Calculated properties

HfO2 (space group P42/nmc), (100) surface, 7.1 Å film
functional: MACE-MPA-0 (machine-learned potential)
surface energy: 0.97 J/m2

ordered In0.5Ga0.5P0.5As0.5 (space group P3m1), (11-20) surface, thickness t = 4.1 Å
functional: DFT-PBEsol
ionization potential: 5.54 eV

Al3GaIn2N6 (space group P31m)
functional: DFT-PBE
volume: 12.5 Å³/atom

Zn4Si3GeN8 (space group P1), O substituting for N (site 6 of 8), 1 in 16
functional: PBEsol+D3(BJ)
remark: doubtful: it includes the strain energy of another functional's geometry
substitution energy: 0.56 eV

ordered Sn0.1875Si0.125Ge0.6875 (space group Pm)
functional: DFT (LDA)
calculated band gap: 0.00 eV

ordered In0.5Al0.5YN2 (space group P3m1), (11-20) surface, thickness t = 5.4 Å
functional: DFT-PBEsol
surface energy: 1.22 J/m2

Ag3Br4Li (space group C2/m)
functional: PET-MAD-S 1.6 (machine-learned potential)
volume: 23.4 Å³/atom

face-centered cubic gold, (001) surface, thickness t = 10.2 Å
functional: PBE+D3
remark: doubtful: it includes the strain energy of another functional's geometry
surface energy: 1.93 J/m2
expt.: Au (Fm-3m): mean surface energy = 1.41 J/m² (at melting point, in vacuum, zero creep)

ordered Ba0.5Ca0.5Mo0.5W0.5O4 (space group I-4)
functional: DFT-PBEsol
remark: doubtful
hole mass (harmonic mean over directions): 2.529 m_e

Al4Ni3 (space group C2/m), (001) surface, thickness t = 4.5 Å
functional: RPBE
work function: 4.01 eV

ordered In0.5Ga0.5P0.25As0.75 (space group R3m), Ge_As (next to 1 Ga and 3 In), doped with 8.33% germanium
functional: DFT (LDA)
remark: doubtful: the moment doesn't fit the electron count, so bands are partly filled on this k-mesh
net spin moment of the cell: 0.623 μB
largest spin moment on one atom: 0.192 μB

Co2NiSi6 (space group I4/mmm), (100) surface, thickness t = 5.7 Å
functional: DFT-PBE
surface energy: 1.62 J/m2